Simulation summary

HfSiO4 (I41/amd), point defect Cu_Hf, most favourable atomic arrangement for each defect charge by DD-r2SCAN (remark: the supercell may bias an open shell's anisotropy; not checked against measurements) -> lowest eigenvalue of the elastic dipole tensor in charge state -1, with the Fermi level at the VBM (positive for lattice expansion) -7.1 eV, intermediate principal double-force moment of the defect (elastic dipole, positive = expansive), charge -1, Fermi level at the top of the valence band -5.9 eV, largest principal elastic dipole component, q = -1, Fermi level referenced to and set at the VBM (positive sign for lattice dilation) 4.0 eV
amorphous In-Ga-Zn-O (In:Ga:Zn = 1:4:1), Ga atom (bonded to 4 O; 3.79 Å from the defect) at an O vacancy (charge +2; the missing O was bonded to 3 Ga; nearest metals Ga at 2.0 Å, Ga at 2.1 Å, Ga at 2.2 Å, Ga at 2.9 Å and Ga at 3.5 Å) by r2SCAN meta-GGA (remark: not checked against measurements; a learned potential made the glass; includes a lasting rearrangement of the glass; without the cell's charged background, about 0.2 eV higher per unit of positive charge; with the core hole its sign may differ) -> initial-state contribution to the Ga 1s binding energy shift from the average over Ga atoms in the defect-free film 0.17 eV, initial-state ΔBE(Ga 1s) vs. the same atom without the defect 0.16 eV
(100)-oriented Si0.5Ge0.5 in the 2×1 dimer reconstruction with one chemisorbed H at every dimer atom, O atom (in O2; bonded to O, and to Si of the surface) of reacted O3 (split into O (on Si) and O2 (on Ge and Si)), surface concentration Γ = 0.82 nm⁻² by r2SCAN on r2SCAN+rVV10 geometries (remark: one random arrangement of the alloy; other products may be lower; less sure, as electrons probably drifted into a level that the hole pulls down) -> Bader charge of O with the core hole (hole charge included) -0.52 e, Bader electrons gained by the adsorbate upon core-hole creation (overestimates the charge transfer) 0.43
otherwise H-covered 4H-SiC(000-1), reaction C2H4(g) → C2H4* (addition to dangling bonds; one C atom bonds to the bare site) at a bare C atom, neighbouring C site occupied by H, cell area 0.98 nm² by r2SCAN+rVV10 (remark: not checked against measurements) -> adsorption energy prior to reaction, negative for binding -0.20 eV, E(product) − E(separated reactants) -0.90 eV
P on the Ni site at the (110) twin boundary in MnP-type NiSi, solute on the Ni site 2.7 Å away from the interface plane, boundary area of 0.68 nm² per solute atom by r2SCAN meta-GGA (remark: not checked against measurements) -> E_seg relative to a substitutional site in bulk NiSi (negative if bound) -0.35 eV
amorphous TiO2, reaction Ti-O + H2O → Ti-OH + H-O of one molecule with one Ti-O bond, at one 1.82 Å bond picked for a low product, with the attacked Ti bonded to 5 O, and the leaving O to 2 Ti at an angle of 146° to the bond by PBE0-D3(BJ) on r2SCAN+rVV10 geometries (remark: not checked against measurements; a learned potential made the glass; other bonds change too; the search is unsure in glasses with a metal) -> energy of the unreacted molecule adjacent to the bond vs. the isolated molecule and guest-free glass 0.25 eV
diamond cubic Si, Vac_Si–Sn_Si, charge 0, spin 1, about D3d symmetry, nucleus: Sn with 6 Si at 2.86 Å, part of the defect, 2.86 Å from the atom with the most spin by DD-PBE0 on HSE06 geometries (remark: the ground state is unsure) -> Voronoi spin population of the atom 0.003 electrons
low-density amorphous InGaZnO4 (4.75 g/cm³) containing one interstitial H2 molecule, averaged over sites neighbouring voids by r2SCAN meta-GGA (remark: a learned potential made the glass; not checked against measurements) -> minimum activation energy for one-step splitting of H2 into one metal-bonded H and one OH group at charge 0 0.35 eV
gas-phase dissociative electron attachment e⁻ + n-Si4H10 → SiH3SiH2SiH2 + SiH3⁻, parent molecule: tetrasilane by B2GP-PLYP-D3(BJ)//ωB97X-D3(BJ) (remark: not checked against measurements) -> thermochemical onset at 0 K 1.89 eV
ZrSi2 (Cmcm), point defect H_i, energetically preferred site, H with 2 Si and 2 Zr neighbors by r2SCAN meta-GGA (remark: rough, from a coarse k-mesh) -> trace of the relaxation volume tensor 3.3 Å^3
the gas-phase reaction InH2(OiPr) → InH2(OH) + propene by transition-state theory on CCSD(T)//PBE0-D3(BJ) (remark: not checked against measurements) -> log10 of the high-pressure-limit rate constant in s⁻¹ at 200 °C -14.7, log10 of the high-pressure-limit rate constant in s⁻¹ at 300 °C -9.7, log10 of the high-pressure-limit rate constant in s⁻¹ at 400 °C -6.2
intermediate in the aqueous cleavage of the Si-H bond of SiH(SiH3)2-H (a cluster model of silicon) by F⁻, 4 further explicit waters, etchant at 1 mol/L, associative path; at this point: adduct by B3LYP-D4/C-PCM -> length of the Si–H bond to the leaving group 1.574 Å, Si–F distance to the incoming group 1.904 Å, angle between the newly bound group and the leaving group at the reaction center 179 degrees
thermal atomic layer deposition of Ru on Ru(0001) from RuCl4 and N2H4, with RuCl4 dosed first, doses: 10 Pa for 2 s then 100 Pa for 10 s, with 5 s purges by a mean-field microkinetic model on r2SCAN+rVV10//rev-vdW-DF2 (worse than guessing on published processes) (remark: this model missed its lab check; depends on steps whose barriers are unknown; the precursor may be bound too weakly, as this method favours another spin; unlimited, CVD-like growth from an endless supply of gas; the outcome rests on a by-product's vapour pressure, which is very unsure) -> net growth per cycle (GPC) of Ru at 400 °C 2.3 atoms/nm²
substitutional F on the O site in amorphous In-Zn-O (In:Zn = 1:2), at an O site originally bonded to Zn at 1.93 Å, Zn at 2.07 Å, Zn at 2.07 Å, Zn at 2.15 Å, Zn at 2.16 Å, Fermi level at the conduction band minimum, against ½F2 and ½O2 by DD-PBE0 (remark: a learned potential made the glass; not checked against measurements; one site in one model) -> formation energy at charge +1 -0.80 eV
wurtzite-structure Zn0.67Mg0.33O with 8.33% cation-site occupancy by yttrium and 4.17% charge-compensating metal-site vacancies, no applied stress, one SQS realization with cell contents Zn26Mg16Y4O48 by r2SCAN+rVV10 -> Q_Bader(Zn), mean 1.27 e, Q_Bader(Mg), mean 1.73 e, Q_Bader(Y), mean 2.17 e, Q_Bader(O), mean -1.45 e
clean (110) facet of W, HfI4 adsorbed on a full inhibitor layer of butanal (bound by butanal → C4H7O* + ½ H2; 4.0 per nm²), less one molecule per cell,, 1.48 nm² of surface per supercell by transition-state theory on r2SCAN+rVV10 (remark: not checked against measurements; with estimated vibrations) -> Ea(molecular desorption, 250 °C) in the Arrhenius rate law 1.87 eV, lg(A/s⁻¹) for desorption of the undissociated molecule, T = 250 °C 18.8, log10 of the molecular desorption rate constant in s⁻¹ at 150 °C -3.5, log10 of the molecular desorption rate constant in s⁻¹ at 250 °C 0.7, log10 of the molecular desorption rate constant in s⁻¹ at 350 °C 3.6
TaF5 on Ir(111) with one fcc-hollow O per four surface Ir atoms in a (2×2) arrangement, molecularly adsorbed at 0.98 per nm² by r2SCAN+rVV10 (remark: a bond of the surface opens) -> distortion energy of the surface on adsorption 1.86 eV, energy cost of distorting the adsorbate from its free geometry to its adsorbed geometry 2.42 eV, E_int between the deformed adsorbate and surface -5.81 eV, nonlocal dispersion contribution to the adsorption energy -0.45 eV, ΔZPE_ads 0.02 eV, highest harmonic wavenumber of the adsorbate 803 cm⁻¹
polar orthorhombic (Pca21) Hf0.5Zr0.5O2 with Sc on 6.25% of the cation sites and compensating vacancies on 1.56% of the O sites, (001) film at -3% biaxial strain, one quasi-random Hf15Zr15Sc2O63 cell, uniform polarization reversal with the polar and spacer layers swapping roles by HSE06 on r2SCAN+rVV10 geometries (remark: not checked against measurements) -> transition-state energy for polarization switching, relative to the initial polar state 54.0 meV per formula unit
zinc blende Ga0.75Sc0.25N doped with 2.08% Gd on the cation sites, no applied stress, one SQS realization with cell contents Ga35Sc12GdN48 by r2SCAN+rVV10 -> Q_Bader(Ga), mean 1.62 e, Q_Bader(Sc), mean 1.88 e, Q_Bader(Gd), mean 1.85 e, Q_Bader(N), mean -1.69 e
single platinum adatom on suspended monolayer ZrS2 (1T polytype) without defects, landing site, 48 atoms in the sheet supercell by r2SCAN+rVV10 -> HOMO energy relative to the vacuum level on the atom's side -6.32 eV, lowest unoccupied eigenvalue aligned to the electrostatic vacuum potential on the atom's side -5.17 eV
shorted metal-ferroelectric-metal structure of Pca2_1 Hf0.5Zr0.5O2(001) with Mo(110) as top and bottom electrodes, thickness 8 cation planes, chemically ordered alloy, bcc-Mo strained in plane to the ferroelectric, atomically sharp interfaces, monodomain, polarization with respect to the cubic fluorite phase by PBEsol on r2SCAN+rVV10 geometries (remark: the same calculation in HSE06 missed its lab check) -> electron Schottky barrier height with polarization pointing away from the interface 1.38 eV, EC − EF at the interface that the polarisation points towards 1.17 eV, hole barrier Φh at the interface with negative bound polarization charge 2.66 eV, hole injection barrier at the electrode to which the polarization points 2.86 eV
16-formula-unit brookite TiO2 cell containing 2 Nd in place of Ti and 1 vacant O site, most stable of the configurations tested, unstressed, P1 space group by HSE06 on r2SCAN+rVV10 geometries (remark: not checked against measurements; the brookite cell is partly reconstructed; the brookite cell's phonons weren't tested; 4f levels left out) -> theoretical electronic band gap 4.18 eV
an O vacancy near the interface of amorphous HfO2 on amorphous Al2O3, 1.7 Å into the amorphous HfO2 from interface 2, at a site bonded to 1 Al + 2 Hf by TASK (remark: one site in one model; shallow levels aren't counted; includes a wider rearrangement of the stack; the carrier is trapped on other atoms nearby; a lower structure may be missing) -> q(EF = E_VBM), a-HfO2 2 e, thermodynamically stable charge state for EF at the a-HfO2 CBM -1 e
NiAs-type PbPt, no grain boundaries, completely diffuse surface scattering, orientation average by r2SCAN + a Boltzmann size-effect model (remark: not checked against measurements; its bulk resistivity comes from a calculation that missed its lab check) -> resistivity at 295 K for a film thickness of 5 nm 30.1 micro-ohm cm, resistivity at 295 K for a film thickness of 10 nm 24.1 micro-ohm cm, resistivity at 295 K for a film thickness of 20 nm 21.0 micro-ohm cm, resistivity at 295 K for a film thickness of 50 nm 19.3 micro-ohm cm
hydrogenated a-SiCN containing 39 atom % H (Si36N22C28H54 supercell), reaction Si-N + H2O → Si-OH + H-N of one molecule with one Si-N bond, for one representative 1.72 Å Si–N bond, attacked Si coordinated by 4 N, leaving N by 3 Si, at 120° and 127° to the breaking bond by PBE0-D3(BJ) on r2SCAN+rVV10 geometries (remark: barely checked against measurements; the glass is a bond-switching model; other bonds change too; probably about 0.2 eV too low, to judge by coupled cluster on molecules; the attacked bond doesn't fully break) -> TS energy (relative to the isolated molecule and bare glass) 1.47 eV, activation energy Ea from the lowest-energy pre-reaction state at the bond 1.81 eV
bixbyite In2O3, vanadium substituting for indium, In site surrounded by 6 O atoms averaging 2.19 Å away, m_tot(q = +2) = 0 μB, m_tot(q = +1) = 1 μB by HSE06 hybrid DFT -> ΔQ (+2/+1) 2.46 amu^½ Å, max. atomic displacement, +2/+1 0.13 Å
rearranged m-HfO2(001) slab with HF adsorbed on the bare surface at an areal density of 0.9 nm⁻², reaction HF(g) → HF(surface, split or whole), periodic surface cell, 1.05 nm² in area by rev-vdW-DF2//r2SCAN+rVV10 (remark: not checked against measurements) -> average reaction energy from zero to this coverage -2.65 eV
Mo (Im-3m), under [221] uniaxial tensile stress by RPBE (remark: not checked against measurements; in r2SCAN an instability sets in before the peak) -> engineering strain at the peak of the tensile stress–strain curve 25 %
P21/c ZrO2 with 6.25% of the cations replaced by Al and 3.12% by W, no applied stress, one SQS realization with cell contents Zr29Al2WO64 by HSE06 hybrid DFT (remark: not checked against measurements) -> shortest lattice parameter of the pseudocubic cell 5.121 Å, intermediate pseudocubic lattice parameter 5.142 Å, maximum pseudocubic lattice parameter 5.335 Å
two-atom system of uncharged Ar and Ni in free space, state: lowest found, energy reference: free atoms by scalar-relativistic MP2 (remark: not checked against measurements) -> V(r = 1.1 Å) 38.64 eV, V(r = 1.2 Å) 23.75 eV, V(r = 2 Å) 0.869 eV, V(r = 2.2 Å) 0.271 eV, V(r = 2.8 Å) 0.010 eV
hydroxylated m-ZrO2(-111), bridging OH coverage 4.5 nm⁻², reaction C4H9O2* + H* → C4H10O2 at a full inhibitor layer of butanal (bound by butanal + H* → C4H9O*; 3.0 per nm²), 1.33 nm² of surface per supercell by transition-state theory on r2SCAN+rVV10 (remark: this method missed its lab check on layers' densities and losses; the reference surface relaxed to a lower form) -> log10 of the site-normalised net rate (s⁻¹) at 150 °C, parallel reactions not considered -11.4, log10 of the site-normalised net rate (s⁻¹) at 250 °C, parallel reactions not considered -5.7, log10 of the site-normalised net rate (s⁻¹) at 350 °C, parallel reactions not considered -1.8, log10 of the site-normalised net rate (s⁻¹) at 450 °C, parallel reactions not considered 1.0
the gas-phase reaction Rh(hfac)(CO)2 → Rh(CO)2 + hfac, hfac: hexafluoroacetylacetonate by CCSD(T)//PBE0-D3(BJ) (remark: not checked against measurements) -> reaction enthalpy ΔrH at T = 298 K 444.7 kJ mol⁻¹